{"formula": "amorphous InGaZnO_x (In/Ga/Zn molar ratio 1/3/6)", "case": "Zn atom (bonded to 4 O; to 5 O without the defect; 2.39 Å from the defect) at an O vacancy (charge 0; the missing O was bonded to 2 Ga and 1 Zn; nearest metals Ga at 1.0 Å, Ga at 2.0 Å, Zn at 2.4 Å, Zn at 3.1 Å and Zn at 3.6 Å)", "xc": "DFT (r2SCAN)", "remark": "such values missed their lab check; a learned potential made the glass", "quadrupole coupling C_Q of ⁶⁷Zn [MHz]": -17.0, "field-gradient asymmetry η": 0.55}
{"formula": "(001) SnF4", "case": "reaction Sn* + 4 F* + 4 NH3(g) → Sn vacancy + Sn(NH2)4(g) + 4 HF(g) at a top Sn atom (originally bonded to 6 F), 1.65 nm² cell", "xc": "r²SCAN+rVV10", "remark": "this method missed its lab check on which materials etch", "overall reaction energy per atom removed [eV]": 6.84}
{"formula": "HfN", "sg": "Fm-3m", "case": "Pd migration by the vacancy mechanism, on N's site, paired with a vacancy of N, rich limits set by the pure elements or spontaneous vacancies, ignoring other compounds", "xc": "DFT (r2SCAN)", "remark": "this method missed its lab check; diffusion in real samples may be far faster", "activation energy of diffusion with equilibrium vacancies (Hf-rich) [eV]": 3.26, "activation energy of diffusion with equilibrium vacancies (N-rich) [eV]": 4.15}
{"formula": "zinc blende GaN with Ca on 33.3% of the cation sites and Nb on 16.7% of the cation sites", "case": "stress-free, one quasi-random Ga24Ca16Nb8N48 cell", "xc": "DFT-PBEsol", "remark": "not checked against measurements", "lattice constant a [Å]": 4.792}
{"formula": "Nb monomer at a close-packed step on Cu(100)", "xc": "r²SCAN+rVV10", "remark": "this method missed its lab check on metal adatoms; the adatom is metastable, as it's lower once it enters or rearranges the surface; functionals disagree on its spin", "adsorption energy at the step's foot, from the free atom (negative if bound) [eV]": -4.500}
{"formula": "iPrOH adsorbed on Ge(100)-(2×1), with one OH and one H on each dimer, and every OH on the same side of the row", "case": "coverage 0.78 per nm², intact", "xc": "HSE06-D3//r²SCAN+rVV10", "remark": "not checked against measurements", "adsorption energy (negative if bound) [eV]": -0.85}
{"formula": "(010)-oriented α-phase MoO3 (initially adsorbate-free) with 2 Cl substituted per O removed, at 5.4 O removed per nm²", "case": "reaction O(surface) + 2 HCl(g) → 2 Cl(surface) + H2O(g), 1.29 nm² cell", "xc": "HSE06//r²SCAN+rVV10", "remark": "not checked against measurements; a rebuilt layer, which a real surface needn't reach; the slab may be too thin", "mean reaction energy (from zero up to this coverage) [eV]": -0.07, "mean reaction energy (from 3.1 per nm² up to this coverage) [eV]": -0.19}
{"formula": "wurtzite AlN", "sg": "P63mc", "case": "Zr on Al's site next to a vacancy of N, charge +1, spin 1/2, about Cs symmetry, nucleus: Zr with 4 N at 2.04 to 2.79 Å, part of the defect and with the most spin", "xc": "DD-PBE0 on HSE06 geometries", "remark": "hardly checked against measurements for such a metal; the orbital term is left out, and may be large; the isotropic part lacks core polarization", "axial ⁹¹Zr hyperfine coupling b (A∥ = a + 2b) [MHz]": 17.0}
{"formula": "(100)-oriented MgO with a clean surface", "case": "ligand transfer O* + PCl3 → O-PCl2* + Cl*, which hands Cl to a top Mg atom (originally bonded to 5 O), 1.41 nm² cell", "xc": "HSE06-D3(BJ)//r²SCAN+rVV10", "remark": "not checked against measurements; a higher saddle may lie on the way; the saddle covers only a later part of the step; the saddle may be that of another motion", "activation barrier (from the adsorbed state) [eV]": 0.50, "transition-state energy (relative to the separated reactants) [eV]": -1.39}
{"formula": "one adsorbed F atom on an Ru(10-10) substrate", "xc": "RPBE", "remark": "the same calculation in r2SCAN+rVV10 missed its lab check on barriers; the program warned about an electronic state; the slab's magnetism may be an artefact", "hopping diffusion barrier in the easiest direction [eV]": 0.044}
{"formula": "near-interface V_O–N defect in the HfO2/GaN(0001) stack", "case": "0.8 Å into the amorphous HfO2 from interface 1, the Ga face, (0001), of GaN against HfO2", "xc": "hybrid DFT (HSE06)", "remark": "one site in one model", "net spin moment (charge state +3) [μB]": 2, "length of the N atom's shortest bond, to O (charge state +3) [Å]": 1.223, "intrinsic atomic orbital (IAO) charge of the N atom (charge state +3) [e]": -0.16, "largest Hirshfeld spin of one atom, on N (charge state +3) [μB]": 0.90}
{"formula": "amorphous InGaZnO_x (In/Ga/Zn molar ratio 1/4/1)", "case": "Zn atom (bonded to 4 O; 3.71 Å from the defect) at interstitial H (charge -1; as H on metal; nearest metals Ga at 1.6 Å, Ga at 1.6 Å, Ga at 2.5 Å, Ga at 3.1 Å and Ga at 3.3 Å)", "xc": "LAK on r²SCAN geometries", "remark": "such values missed their lab check; a learned potential made the glass; usually not the lowest form at this charge; includes a lasting rearrangement of the glass", "quadrupole coupling C_Q of ⁶⁷Zn [MHz]": -24.3}